compound & symmetry & case & theory & net spin moment [μ_B/atom] \\
\hline
Mn2RuAuSb2 & P-4m2 & +3% uniaxial strain along [110] & HSE06 hybrid DFT & 1.34 \\
CuCoP2O7 & C2 & - & PBEsol+SOC & 0.36 \\